Computed values

r2SCAN+rVV10+SOC gives a neutral lanthanum vacancy (V_La) in La2Ni3IrSn4 (space group No. 115) (vs. pure elements, 30 atoms/cell) (remark: doubtful: it includes the strain energy of another functional's geometry) a formation enthalpy of 4.67 eV.
HSE06 predicts that vanadium substituting for silicon in TiSiO4 (space group No. 216) (1-in-4 replacement) has a calculated largest eigenvalue gap in the neighborhood of the Fermi level of 2.464 eV, a calculated highest occupied to lowest unoccupied eigenvalue gap of 1.964 eV, a total magnetic moment per cell of 1 μ_B and a max. atomic spin moment m_s of 0.690 μ_B.
AM05 gives a neutral H interstitial in Al3PAs2 (space group I-4m2) (30-atom cell, from the pure elements) (remark: doubtful: it includes the strain energy of another functional's geometry) a formation enthalpy of 1.87 eV.
In experiments on Sb2OS2 (kermesite, P-1), the refractive index is 2.75 (at 589 nm, anisotropic crystal). r2SCAN+D4 gives Sb2OS2 (space group No. 129) a strong-absorption onset (α = 10 μm⁻¹) of 0.748 eV, a power reflection coefficient at 589 nm of 51.77 %, a n(589 nm) of 3.242, an extinction coefficient k at 589 nm of 2.983, a n(193 nm) of 1.188 and an extinction coefficient k at 193 nm of 2.301.
r2SCAN gives a neutral nitrogen vacancy (V_N) (site 3 of 6) in In7N6As (space group No. 1) (28-atom supercell) a mean outward relaxation of the nearest neighbours around the defect of -0.022 Å and a displacement d_max of the most displaced host atom of 0.211 Å.
r2SCAN predicts that neutral antisite nickel on the silicon sublattice (Ni_Si) (8-fold site) in Co4NiSi5 (space group No. 83) (30-atom supercell) (remark: doubtful: the run may have ended in a false, metastable or unconverged electronic or spin state) has a near-Fermi-level density of states (DOS, window half-width ≈ 0.4 eV) of 0.427 states/eV per atom, a spin polarisation near the Fermi level of -27.29 %, a total magnetic moment per cell of 7.304 μ_B and a max. atomic spin moment m_s of 0.855 μ_B.
PBEsol predicts that neutral antisite yttrium on the antimony sublattice (Y_Sb) in K2YSbS4 (space group No. 10) (vs. pure elements, 32 atoms/cell) has a formation enthalpy of -4.84 eV.
HSE06 predicts that the In4GaP4As(100) surface (space group No. 119) (4.1 Å thick film) has a CBM depth below vacuum of 3.58 eV.
r2SCAN gives a neutral Li-on-Al antisite (site 1 of 2) in LiHAlPO5 (space group P-1) (36-atom cell, from the pure elements) a formation enthalpy of 8.42 eV.
HSE06 predicts that the YInSe3(010) surface (space group No. 11) (8.3 Å thick film) has a calculated VBM–CBM gap of 2.48 eV.
PBEsol gives Cu substituting for Mg in MgZn3O4 (space group Cmcm) (1 in 4) a total magnetic moment per cell of 1 μ_B and a max. atomic spin moment m_s of 0.562 μ_B.
HSEsol gives the Ag3InSn2(010) surface (space group No. 63) (12.8 Å thick film) (remark: doubtful) a near-Fermi-level density of states (DOS, window half-width ≈ 0.2 eV) of 0.279 states/eV per atom.
MS1 gives As2Se3 (space group No. 164) a hole effective mass (harmonic mean over directions) of 0.455 mₑ.
HSE06 gives a (010) thin film of La5RuSn2 (thickness ≈ 12 Å, indices referred to the ordered cell) a near-Fermi-level density of states (DOS, window half-width ≈ 0.2 eV) of 0.768 states/eV per atom.
PET-MAD-S 1.6 (machine-learned potential) predicts that Ti2PBi (space group No. 194) has a frequency of the lowest Γ-point optical mode (negative values denote imaginary frequencies) of 73.78 cm-1.
r2SCAN gives Zr6AlGaSe2 (space group No. 38) a bulk modulus B of 112 GPa.
LDA predicts that the CrNiN2(110) surface (space group No. 122) (9.1 Å thick film) has a calculated VBM–CBM gap of 0.00 eV.
r2SCAN+rVV10 predicts that Ta2RuCo3Ni2 (space group Cmmm) has a mean atomic volume of 12.3 Å3/atom.
PET-OMat-S (machine-learned potential) gives Rh2AsSb (space group No. 14) a mean atomic volume of 17.5 Å3/atom.
PBEsol predicts that the NbWMo2(110) surface (space group No. 216) (9.0 Å thick film) has an electron work function of 4.66 eV.
AM05 gives Ta4NbN5 (space group No. 8) a near-Fermi-level density of states (DOS, window half-width ≈ 0.4 eV) of 0.089 states/eV per atom.
PET-OMat-S (machine-learned potential) gives MgLaPd2Zn (space group I-4m2) (remark: without LO-TO splitting) a highest Γ-point phonon frequency of 245 cm-1.
LDA+SOC predicts that selenium substituting for sulfur (Se_S) in GeS2 (space group No. 137) (1-in-16 replacement) (remark: doubtful: it includes the strain energy of another functional's geometry) has a ΔE_sub of 0.36 eV.
AM05 predicts that Mn substituting for Mg in Mg3Y2Cu (space group P63/mmc) (16.7% Mn) has a near-Fermi-level density of states (DOS, window half-width ≈ 0.4 eV) of 1.041 states/eV per atom, a spin polarisation near the Fermi level of -17.57 %, a total magnetic moment per cell of 2.731 μ_B and a max. atomic spin moment m_s of 3.368 μ_B.